| Formula | Symmetry | System | Method | Result | observed |
|---|---|---|---|---|---|
| RuAl2 | I4/mmm | P = 20 GPa | PBEsol | lattice constant a 3.034 Å; lattice parameter c 8.170 Å; D_calc 6.847 g/cm³; average nearest-neighbor distance 2.516 Å; minimum first-shell coordination distance d_min of Al 2.516 Å; distance from aluminum to the furthest atom in its first coordination sphere 3.034 Å | RuAl2 (Fddd) at ambient pressure: density 6.206 g/cm³ (X-ray) |
| Ge5SiN8 | Pm | P = 10 GPa | PBE | lattice constant a 7.929 Å; unit cell dimension b 3.046 Å; lattice parameter c 7.950 Å; D_calc 5.028 g/cm³; average nearest-neighbor distance 1.801 Å; minimum first-shell coordination distance d_min of Ge 1.819 Å | - |